Calculated properties

| Crystal | System | Method | Remark | Transition level above valence band of amorphous ZrO2 (+2/+1) [eV] |
|---|---|---|---|---|
| a-ZrO₂/a-Al₂O₃ interface with a nearby oxygen vacancy | 0.9 Å into the amorphous Al2O3 from interface 1, at a site bonded to 2 Al + 1 Zr | TASK | one site in one model; a metastable level in HSE06; includes a wider rearrangement of the stack; not converged with the cell's size; a lower structure may be missing; the same calculation in HSE06 missed its lab check | 3.59 |